{"formula": "SiGe (F-43m) with Bi on 6.25% of the Si sites (1.5×10²¹ cm⁻³)", "case": "ordered alloy, periodic array of neutral dopants, at the undoped r2SCAN lattice, no spin-orbit coupling", "xc": "DFT-r2SCAN", "remark": "not checked against measurements", "energy separation of the L valley from the lowest conduction band minimum in the undoped crystal [eV]": 0.421, "change with doping in the height of the L valley above the conduction band edge [eV]": 0.007}
{"formula": "CH3CH(CH2)CH3_ads → CH3C(CH2)CH3_ads + H_ads on aluminum-terminated Al3Ta(110)", "xc": "harmonic transition-state theory on rev-vdW-DF2", "remark": "this method missed its lab check on barriers", "base-10 logarithm of the forward reaction rate constant in s⁻¹ at 200 °C": 4.2, "base-10 logarithm of the forward reaction rate constant in s⁻¹ at 300 °C": 5.8, "base-10 logarithm of the forward reaction rate constant in s⁻¹ at 400 °C": 6.9, "log10 kb (s⁻¹ per site, unit coverages) at 300 °C": 10.2}
{"formula": "clean AlN(000-1)-(2×2) surface with Al adatoms", "case": "reaction NH3(g) → NH2* + H* (dissociative adsorption; NH2 goes to the Al adatom and H to the N rest atom) at an adatom and the nearest rest atom (bare Al and bare N), 1.00 nm² simulation cell", "xc": "r2SCAN+rVV10", "remark": "this method missed its lab check on barriers", "activation energy from the adsorbed state [eV]": 0.40, "energy of the transition state above the separated reactants [eV]": -1.50, "ΔE‡_rev [eV]": 1.67}
{"formula": "Al–acac bond breaking (Al(acac)Cl* → AlCl* + acac*) on the Al/Co-terminated CoAl(110) slab", "case": "acac: acetylacetonate", "xc": "r2SCAN+rVV10//rev-vdW-DF2", "remark": "this method puts whole depositions too far uphill; the program warned about an electronic state; the slab's lower magnetic state isn't used", "ΔE_rxn (species adsorbed separately) [eV]": 0.40}
{"formula": "stack of α-In2Se3-type In2S3 (fourfold side down), α-In2Se3-type In2S3 (fourfold side down) and α-In2Se3-type In2S3 (fourfold side up) (bottom to top) in AbBcA BcCaB CbAaC stacking", "case": "stacking order: bottom → top, anions: uppercase", "xc": "rev-vdW-DF2 with spin-orbit coupling", "remark": "not checked against measurements; rough, as the gap is nearly or fully closed", "CBM weight on layer 2 from the bottom [%]": 10, "CBM weight on layer 3 from the bottom [%]": 2}
{"formula": "amorphous Si2N2O", "case": "one H2O molecule, at one cell's bottleneck, in a ring of 7 Si, 5 N and 2 O atoms, centred 1.89 Å from the nearest atom of the undisturbed glass, closest contact H to O 1.29 Å", "xc": "r2SCAN+rVV10", "remark": "a learned potential made the glass; for the intact gas, which may also react with the glass", "hop distance over the barrier [angstrom]": 3.7, "max. net displacement of a matrix atom in the diffusion jump [angstrom]": 0.2, "single-jump Ea from the less stable side (coarser settings) [eV]": 2.85, "single-jump Ea from the more stable side (coarser settings) [eV]": 3.53}
{"formula": "(101)-oriented α-cristobalite SiO2 with 4.9 single surface silanol groups per square nanometer", "case": "etch step (*O)TiF3 + HF(g) → *OH + TiF4(g) (HF breaking the last Ti-O back bond; once the site has reacted with 2 HF; Ti in place of the reacting Si atom; the site also has a dative bond to *OH), lateral cell size: 1.63 nm²", "xc": "RPBE//r2SCAN+rVV10", "remark": "not checked against measurements", "adsorption energy E_ads before reaction (negative = exothermic) [eV]": -0.30, "energy of the separated products relative to the separated reactants [eV]": -0.47, "net energy change from separated reactants to separated products at the best site located [eV]": -0.59, "energy of the adsorbed products relative to the separated reactants [eV]": -0.12}
{"formula": "zinc-blende Ge0.5Si0.5", "case": "Ni(i)", "xc": "DFT-HSE06", "remark": "a lower state may be missing; less sure for a partly filled d or f shell; a charge may not be stable; this method missed its lab check", "(+1/0) charge transition level above the VBM [eV]": 0.06, "(+1/0) charge transition level below the CBM [eV]": 1.03}